First-principles data

formula & space group & method & nearest neighbours (Au–Zn) [Å] & nearest neighbours (Au–In) [Å] \\
\hline
Au$_{4}$InZn$_{2}$ & No. 63 & r²SCAN & 2.60 & 2.66 \\